First-principles data

Within r2SCAN+SOC, neutral V_Nb in Sr₃HfNb₂O₉ (space group P4/mmm, No. 123) (30 atoms/cell) is found to have a density of states within about 0.4 eV of the Fermi level of 0.410 states/eV per atom.

Within GGA-PBEsol, Ca_Ba in BaAuZn₂Ga (space group I4mm, No. 107) (1-in-5 replacement) is found to have a density of states within about 0.4 eV of the Fermi level of 0.477 states/eV per atom.

Within MS-B86bl, neutral V_Ta in TaMo₇ (space group P4/mmm, No. 123) (32 atoms/cell) is found to have a density of states within about 0.4 eV of the Fermi level of 0.600 states/eV per atom.

Within GGA-PBEsol, neutral V_Zn (site 4 of 4) in ordered Sr₀.₂₅Ca₀.₇₅Zn₂ (space group P3m1, No. 156) (36 atoms/cell) is found to have a density of states within about 0.4 eV of the Fermi level of 0.490 states/eV per atom.